DFT results

compound & method & remark & E(-/0) - E$_{VBM}$ [eV] & E$_{CBM}$ - E(-/0) [eV] & position of the 0/-1 defect transition level relative to E$_{vac}$ [eV] \\
\hline
O on an outer site of N in free-standing monolayer MoSi2N4 & HSE06 & depends on the cell's size; the carrier is lower when delocalised; such values missed their lab check & 2.67 & -0.39 & -3.12 \\